Calculated properties

BH₃ on Ru(0001) by rev-vdW-DF2 → shortest B–Ru bond length between adsorbate and surface 2.15 Å, shortest H–Ru bond length between adsorbate and surface 1.85 Å, maximum B–H bond distance in the adsorbate 1.32 Å